When triclinic C22H14F2 [P-1, No. 2] is calculated with r2SCAN+rVV10, the electron effective mass at 3° from the a axis is 1.9 m0, the conduction-band effective mass 5° off the ac-plane normal is 10 m0 and the effective mass of electrons along the ab-plane normal is 40 m0.